DFT results

Crystal, Space group, Theory, Cell volume per atom [Å³ per atom]
BaGdAgTe2Se, Cmcm, r²SCAN+rVV10, 30
CsHgTe, "Immm, No. 71", r²SCAN+rVV10, 40
HfVO4F, "C2/m, No. 12", DFT-r2SCAN, 13
Ba2SrAl2Si2, "Immm, No. 71", DFT-r2SCAN, 30
Mg2IrGe2, P4/mbm, DFT-r2SCAN, 17
MnIrCuGa, "F-43m, No. 216", DFT-r2SCAN, 14
Ag2Cu3F10, "C2/m, No. 12", DFT-r2SCAN, 12
Na8As2Po, Immm, r²SCAN+rVV10, 25
BaIrCu2, "R3m, No. 160", DFT-r2SCAN, 22
Pt9Cu2Au, P4/mmm, DFT-r2SCAN, 15
Sc3Ir4Al8, "Fm-3m, No. 225", DFT-r2SCAN, 16
CsKMgBr4, "P21/m, No. 11", r²SCAN+rVV10, 36